Calculated properties

compound; space group; functional; remark; birefringence Δn at 589 nm for a photon energy below the direct gap; refractive index at 589 nm (for photon energies below the direct gap)
Sr3Cu2O6; Cmmm; r2SCAN with independent particles and HSE06's gap, at 589 nm; -; 1.286; 2.78
Dy₉H₁₁S₈; R3̄m; r2SCAN+rVV10 with independent particles and HSE06's gap, at 589 nm; 4f levels left out; 0.149; 2.74
Y₄Si₃H₄Br₄F₁₀; C2/m; r2SCAN with independent particles and HSE06's gap, at 589 nm; -; 0.375; 1.88
LiLaGaNbN4; P31; r2SCAN with independent particles and HSE06's gap, at 589 nm; -; 0.009; 2.60
GeSb₁₂O₂₀; I23; r2SCAN with independent particles and HSE06's gap, at 589 nm; -; 0.000; 2.42